First-principles data

At the DFT-r2SCAN level, a B atom occupying a Ga lattice site adjacent to an O atom occupying a N lattice site in α-gallium(III) nitride (charge +1, Cs symmetry, local vibrational mode: the 7th highest of 10, in a phonon gap) shows a kinetic energy distribution (KED) fraction for the more strongly contributing of 2 N atoms located 1.53 Å from the defect B of 0.26, a proportion of the vibrational mode's kinetic energy carried by an N neighbour 1.53 Å away from the B of the defect (lesser share of 2 such neighbours) of 0.25, a mode kinetic energy fraction on the defect B of 0.20 and a modal KE fraction (N neighbour, 1.54 Å from defect B) of 0.12. According to DFT-r2SCAN, a F atom occupying an O lattice site adjacent to a Si atom occupying an In lattice site in bixbyite indium(III) oxide (charge +2, C1 symmetry, local vibrational mode: the 4th highest of 5, mainly a stretch of O-Si) has a modal KE fraction (O neighbour, 1.70 Å from defect Si) of 0.38, a modal KE fraction (O neighbour, 1.69 Å from defect Si) of 0.21, a mode kinetic energy fraction on the defect Si of 0.21, a modal KE fraction (O neighbour, 1.67 Å from defect Si) of 0.08 and a tilt of the defect Si atom's oscillation direction away from ⟨110⟩ of 21 degrees. According to DFT-r2SCAN, a B atom occupying a Ga lattice site adjacent to an O atom occupying an As lattice site in zinc-blende gallium(III) arsenide (charge -1, Cs symmetry, local vibrational mode: the 4th highest of 4) has a mode kinetic energy fraction on the defect B of 0.55, a mode kinetic energy fraction on the defect O of 0.29, a kinetic energy distribution (KED) fraction for the more strongly contributing of 2 As atoms located 2.13 Å from the defect B of 0.04, a proportion of the vibrational mode's kinetic energy carried by an As neighbour 2.13 Å away from the B of the defect (lesser share of 2 such neighbours) of 0.04, a fraction of the mode's kinetic energy on a Ga atom 1.98 Å from the defect's O atom of 0.04 and a tilt of the defect B atom's oscillation direction away from ⟨111⟩ of 10 degrees. At the DFT-r2SCAN level, B on Al's site next to Ge on Al's site in wurtzite AlN (space group P63mc) (charge +1, Cs symmetry, local vibrational mode: the highest of 2, mostly of atoms other than the defect's B, in a phonon gap) shows a kinetic energy distribution (KED) fraction for the more strongly contributing of 2 N atoms located 1.65 Å from the defect B of 0.13, a modal KE fraction (N neighbour, 1.64 Å from defect B) of 0.12, a mode kinetic energy fraction on the defect B of 0.10, a proportion of the vibrational mode's kinetic energy carried by an N neighbour 1.65 Å away from the B of the defect (lesser share of 2 such neighbours) of 0.09, a squared amplitude of the normalized mass-weighted eigenvector on a N atom close to the defect of 0.09 and a modal KE fraction (N neighbour, 1.79 Å from defect B) of 0.02. At the DFT-r2SCAN level, a Si atom occupying a Ge lattice site adjacent to a Si atom occupying a Ge lattice site in α-quartz germania (space group P3121, no. 152) (charge 0, C1 symmetry, local vibrational mode: the highest of 16) shows a modal KE fraction (O neighbour, 1.62 Å from defect Si) of 0.74, a fraction of the mode's kinetic energy on the other of the two defect Si atoms of 0.10, a mode kinetic energy fraction on one of the two defect Si atoms of 0.07 and a modal KE fraction (O neighbour, 1.63 Å from defect Si) of 0.03. At the DFT-r2SCAN level, a C atom occupying an Al lattice site adjacent to a La atom occupying an Al lattice site in sapphire (aluminum oxide) (charge -2, C1 symmetry, local vibrational mode: the 2nd highest of 2, mainly a stretch of O-C) shows a mode kinetic energy fraction on the defect C of 0.42, a modal KE fraction (O neighbour, 1.45 Å from defect C) of 0.24, a modal KE fraction (O neighbour, 1.41 Å from defect C) of 0.05 and an angle of the mode eigenvector to the crystallographic c axis at the defect's carbon atom of 77 degrees. According to DFT-r2SCAN, a C atom occupying an As lattice site adjacent to a H interstitial defect in cubic boron arsenide (space group F-43m, no. 216) (charge -1, C3v symmetry, local vibrational mode: the 2nd highest of 7 found about its light atoms, a bend or wag of H across its bond to B, 2-fold degenerate) (remark: further local modes may be missing) has a mode kinetic energy fraction on the defect H of 0.83 and a fraction of the mode's kinetic energy on a B atom 1.21 Å from the defect's H atom of 0.15. At the DFT-r2SCAN level, a vacancy on the S sublattice adjacent to a H interstitial defect in zinc-blende ZnS (space group F-43m, no. 216) (charge +1, C2v symmetry, local vibrational mode: the 3rd highest of 3, a bend or wag of H across its bonds to Zn and Zn) shows a mode kinetic energy fraction on the defect H of 0.98 and a tilt of the defect H atom's oscillation direction away from ⟨110⟩ of 0 degrees. According to DFT-r2SCAN, a P atom occupying a Te lattice site adjacent to a P atom occupying a Te lattice site in zinc-blende cadmium telluride (space group F-43m, no. 216) (charge +1, C2v symmetry, local vibrational mode: the 3rd highest of 5, shared by the defect's P and P) has a fraction of the mode's kinetic energy on the other of the two defect P atoms of 0.44, a mode kinetic energy fraction on one of the two defect P atoms of 0.43, a squared amplitude of the normalized mass-weighted eigenvector on a Cd atom 2.60 Å from the defect P, largest of 4 such values of 0.03, a kinetic energy fraction of the mode localized on the 2nd largest contributor of the 4 Cd neighbors at 2.60 Å from the defect P of 0.03, a mode KE fraction on one Cd at 2.60 Å from defect P (3rd highest of 4 values) of 0.03 and a mode KE fraction on one Cd at 2.60 Å from defect P (4th highest of 4 values) of 0.03. According to DFT-r2SCAN, a N atom occupying an O lattice site adjacent to a Li interstitial defect in wurtzite zinc(II) oxide (space group P63mc, no. 186) (charge 0, Cs symmetry, local vibrational mode: the 2nd highest of 6) has a mode kinetic energy fraction on the defect N of 0.77, a mode kinetic energy fraction on the defect Li of 0.04, a kinetic energy fraction of the mode localized on the larger contributor of the 2 Zn neighbors at 1.94 Å from the defect N of 0.03, a lower of the kinetic energy distribution (KED) fractions for the 2 zinc atoms 1.94 Å from the defect's nitrogen of 0.03 and an angle of the mode eigenvector to the crystallographic c axis at the defect's nitrogen atom of 87 degrees. According to DFT-r2SCAN, a C atom occupying an O lattice site adjacent to a Mg atom occupying a Hf lattice site in HZO (space group Pc, no. 7) (polar orthorhombic phase, Hf and Zr in alternate (001) planes, charge -2, at a 3-fold site of O, C1 symmetry, local vibrational mode: the only one, mainly a stretch of O-C) has a mode kinetic energy fraction on the defect C of 0.68 and a modal KE fraction (O neighbour, 1.52 Å from defect C) of 0.24. At the DFT-r2SCAN level, a Mo atom occupying a W lattice site adjacent to a H interstitial defect in 2H-tungsten disulphide (space group P63/mmc, no. 194) (2H polytype, at the measured lattice, charge +1, Cs symmetry, local vibrational mode: the highest of 5) shows a mode kinetic energy fraction on the defect H of 1 and an angle of the mode eigenvector to the crystallographic c axis at the defect's hydrogen atom of 90 degrees. According to DFT-r2SCAN, C on P's site next to C on P's site in zinc-blende InP (space group F-43m) (charge +2, Cs symmetry, local vibrational mode: the 2nd highest of 5, in a phonon gap) has a mode kinetic energy fraction on one of the two defect C atoms of 0.58, a fraction of the mode's kinetic energy on the other of the two defect C atoms of 0.12, a modal KE fraction (In neighbour, 2.33 Å from defect C) of 0.04 and an angle between ⟨100⟩ and the displacement of one of the two C atoms in the defect of 0 degrees. According to DFT-r2SCAN, a Mg atom occupying a Si lattice site adjacent to a native C interstitial in 4H-silicon carbide (space group P63mc, no. 186) (4H polytype, charge +1, Cs symmetry, local vibrational mode: the 3rd highest of 8, mostly of atoms other than the defect's C and Mg) (remark: may lie within the host's longitudinal optical band) has a fraction of the mode's kinetic energy on a C atom 1.89 Å from the defect's Mg atom of 0.66 and a squared amplitude of the normalized mass-weighted eigenvector on a Si atom close to the defect of 0.07. According to DFT-r2SCAN, B on Ge's site next to P on Ge's site in zinc-blende SiGe (space group F-43m) (an ordered alloy, charge 0, Cs symmetry, local vibrational mode: the 10th highest of 10, in a phonon gap) has a mode kinetic energy fraction on the defect P of 0.21, a squared amplitude of the normalized mass-weighted eigenvector on a Ge atom close to the defect of 0.09, a kinetic energy fraction of the mode localized on the larger contributor of the 2 Si neighbors at 2.36 Å from the defect P of 0.07, a lower of the kinetic energy distribution (KED) fractions for the 2 silicon atoms 2.36 Å from the defect's phosphorus of 0.06 and a tilt of the defect P atom's oscillation direction away from ⟨110⟩ of 2 degrees. At the DFT-r2SCAN level, Si on Ga's site next to Si on Ga's site in zinc-blende GaP (space group F-43m) (charge 0, Cs symmetry, local vibrational mode: the 4th highest of 6, shared by the defect's Si and Si) (remark: the structure may be metastable in r2SCAN) shows a modal KE fraction on the defect Si with the larger d_min(Si–P) of 0.43, a modal KE fraction on the defect Si with the smaller d_min(Si–P) of 0.19, a fraction of the mode's kinetic energy on a P atom 2.26 Å from the defect's Si atom of 0.12, a kinetic energy fraction of the mode localized on the larger contributor of the 2 P neighbors at 2.28 Å from the defect Si of 0.08, a lower of the kinetic energy distribution (KED) fractions for the 2 phosphorus atoms 2.28 Å from the defect's silicon of 0.08 and a kinetic energy fraction of the mode localized on the larger contributor of the 2 P neighbors at 2.27 Å from the defect Si of 0.04.